First-principles data

When a (100) slab of tellurium (Cmmm) (film 9.0 angstroms in thickness) is calculated with LDA (remark: doubtful), the average DOS within approximately ±0.2 eV of the Fermi level is 0.675 states/eV per atom.
We ran HSE06@PBE on the (110) surface of CsTlClI (P4mm) (13.7 Å film) and found that its calculated lowest direct bandgap is 3.689 eV.
When a neutral vacant sulfur site (Va_S) (next to 3 W) in S4VW (P-6m2) (24-atom cell, μ_i = μ_i(pure element)) is calculated with rev-vdW-DF2, the formation enthalpy is 3.4 eV.
When a (10-10) film of ZnSe (about 10 Å thick) is calculated with LDA, the calculated bandgap energy is 1.8 eV.
We ran r2SCAN on GaIn2N5Sc2 (Cm) and found that its calculated bandgap energy is 2.2 eV.
When the (110) surface of CdO (Fm-3m) (6.8 Å film) is calculated with LDA, the E_surf is 1.8 J m-2. In experiments on CdO (Fm-3m), the mean surface energy is 0.5 J/m² (rough surface enthalpy from heat of dissolution of powder, heat of solution calorimetry).
We ran RPBE+D3 on a neutral vacant nitrogen site (VN) (site 3 of 3) in Al5GaN6 (P31m) (36-atom host supercell) and found that its M_tot per cell is 1 μB and its maximum atom-resolved spin moment is 0.144 μB.
When a (110) slab of LiN3Si2 (Cmc21) (film 13.8 angstroms in thickness) is calculated with revTPSS, the CBM depth below vacuum is 1.6 eV.
When InAlO3 (Cm) is calculated with LDA (remark: doubtful), the directional harmonic mean hole mass ⟨1/m_h*⟩⁻¹ is 3.191 m_0.
When a (001) slab of B27 titanium monosilicide (film 7.4 angstroms in thickness) is calculated with PBEsol, the average nearest-neighbor distance is 2.445 angstrom, the slab thickness d between the centres of the outermost atoms is 6.585 angstrom and the minimum interatomic distance is 2.359 angstrom.
We ran r2SCAN+D3(BJ) on a sheet of alpha-stannous oxide (P4/nmm) (thickness of 3 layers) and found that its ionisation energy is 4.4 eV. When SnO (P4/nmm) is measured, the ionisation energy is 4.65 eV (film, p-type, measured in air, photoelectron spectroscopy in air).
When a (110) slab of B2 RuSc (Pm-3m) (film 13.6 angstroms in thickness) is calculated with LDA (remark: doubtful: it includes the strain energy of another functional's geometry), the E_surf is 2.2 J m-2.
We ran PBE on a (001) slab of iron (Fm-3m) (film 13.6 angstroms in thickness) (remark: doubtful) and found that its work function Φ is 4.4 eV. Measurements on Fe (Im-3m) find a work function of 4.4 eV ((001) face, approximate value).
We ran HSE06@PBE on a (110) slab of potassium triselenide (Cmc21) (film 17.9 angstroms in thickness) and found that its calculated lowest direct bandgap is 1.551 eV.
We ran PBEsol on gallium incorporated on the tin sublattice (GaSn) in CoSnTh (P-62m) (1 in every 9 substituted) and found that its energy of substitution is 0.0 eV.
We ran RPBE on GeSi2Sn (P3m1) (remark: doubtful: it includes the strain energy of another functional's geometry) and found that its E_form is 0.1 eV/atom.